DFT results

formula	symmetry	functional	remark	result
Mg14CoAlO16	P4/mmm	r2SCAN+U	-	energy above the hull (EAH) 75 meV per atom; ρ 3.82 g/cm^3
Li4BeCl6	Cc	r2SCAN + spin-orbit coupling	-	energy separation of the spin-split valence bands 0.00 meV; SOC-induced conduction-band spin splitting 0.00 meV
Tl2Cd2TeO6	C2/m	r2SCAN	-	avg. Bader charge (Tl) 0.75 e; avg. Bader charge (Cd) 1.30 e; avg. Bader charge (Te) 3.31 e; avg. Bader charge (O) -1.24 e
Zr2Ir2Sn	P4/mbm	r2SCAN	-	ε″ (interband, 3 eV) 21; ε″ (interband, 5 eV) 14
Ti4MoBi	C2/m	r2SCAN	-	C46 -2.2 GPa
Ca11Au4In9	Cmmm	r2SCAN	-	resistivity × MFP, worst axis 54.4 ×10⁻¹⁶ Ω m²
KZr(HPO4)(PO4)	P2/c	r2SCAN	-	C46 -10.5 GPa
Sc4Ni5Al	P4/mmm	r2SCAN	metallic, and in good metals electrons carry most of the heat	K/μ 2.47; speed of sound (longitudinal) 5.83 km s⁻¹; shear wave velocity 2.99 km s⁻¹; average sound velocity 3.35 km s⁻¹; Debye characteristic temperature 406 K; theoretical minimum κL 1.1 W/mK